First-principles data

crystal & space group & system & functional & remark & total spin magnetic moment of the cell [μ_B] & largest on-site spin moment [μ_B] \\
\hline
Cl6 Mg1 Mn2 & #12 & neutral Cu in an interstitial position, 36-atom supercell & r2SCAN+rVV10 & not the ground state & 39 & 4.531 \\